With GW (G0W0@r2SCAN), we obtain for Na₆Si₂O₇ (C2/m, No. 12) a calculated band gap of 5.12 eV. Calculations on Cd₂CuSrF₈ (Cmmm, No. 65) with r2SCAN yield a largest spin moment on one atom of 0.794 μB. With MS-PBEl, we obtain for Al₂Ga₄Ca₃ (C2/m, No. 12) an energy of formation of -0.42 eV/atom. With r2SCAN, we obtain for Zn₂Pb₃STe₄ (R3m, No. 160) (under 3 GPa) a lattice constant a of 4.223 Å, a lattice constant c of 52.96 Å, a density of 7.885 g/cm³, a mean distance to the nearest neighbour of 2.890 Å, a shortest distance from Zn to its first shell of neighbours of 2.721 Å and a longest distance from Zn to its first shell of neighbours of 3.008 Å. With r2SCAN+SOC, we obtain for GaIn₂SbAs₄ (I4̄2m, No. 121) a density of states within about 0.2 eV of the Fermi level of 0.235 states/eV per atom. Calculations on Ta₂O₅ (P1̄, No. 2) (constrained to the V₂O₅ lattice) with LMBJ yield a mean electron mass of 1.80 m_e. With SCAN, we obtain for Co₃FeN (Pm3̄m, No. 221) (uniaxial ε_[110] = +2.4%, ε⊥ = 0) a net moment of 1.60 μB/atom. With LAK, we obtain for Al₂ZnGeN₄ (Pm, No. 6) a calculated band gap of 2.41 eV. Calculations on GaInP₂ (P3m1, No. 156) (biaxially strained by +1.5% in the (0001) plane) with GFN1-xTB (tight binding) yield an energy relative to the unstrained cell of 4.641 meV/atom and a mean in-plane stress, positive in tension of 2.025 GPa. Calculations on PdNiSrSi (P3̄m1, No. 164) with WC yield a volume of 19.3 Å³/atom. With HSEsol, we obtain for MoSi2-type AlCr₂ (under 6 GPa) a volume of 11.6 Å³/atom. Calculations on CrSiO₃ (Pmma, No. 51) (parallel spins) with SCAN0 yield a calculated band gap of 4.27 eV.